Simulation summary

Ca₇Cu₈ZnO₁₆ (space group P4mm) was studied in a learned potential, on a structure that the potential relaxed and DFT didn't, where its volume by a learned potential, on a structure that it relaxed and DFT didn't equals 11.47 Å³ per atom, its formation energy by a learned potential, on a structure that it relaxed and DFT didn't equals -1.875 eV per atom and its energy above rivals by a learned potential, on a structure that it relaxed and DFT didn't equals 66 meV per atom.
The (101̄) face of In₈Ge₇O₂₄(CO₄) (space group Pm) was studied in r2SCAN meta-GGA (remark: may be polar), where its surface energy equals 0.9 J/m2.
HgFe₂O₄ (space group Fd3̄m) was studied in r²SCAN+rVV10, where its density equals 7.45 g/cm³, its energy above competing phases equals 96 meV/atom and its cohesive energy equals 4.41 eV/atom.
Within r2SCAN meta-GGA, HfPtGe (space group P63mc) is found to have an energy of formation of -1.0 eV/atom.
Mg₂Tc(BF₄)₆ (space group P1̄) was studied in r²SCAN+rVV10, where its bulk modulus equals 29 GPa.
Bi₂PtIr₂Te₄ (space group P3̄m1) was studied in r²SCAN+rVV10, where its exfoliation energy equals 50.7 meV/Å² and its exfoliation energy without the dispersion term equals 27.7 meV/Å².
Within r2SCAN meta-GGA, Cd₂InGaGe₂N₆ (space group Pna2₁) is found to have a volume of 13 Å³/atom.
Within HSE06, with the vacuum from r²SCAN, AlAsO₄(010) surface (space group P2/c) is found to have an ionisation energy by HSE06 of 10.11 eV and an electron affinity by HSE06 of 5.43 eV.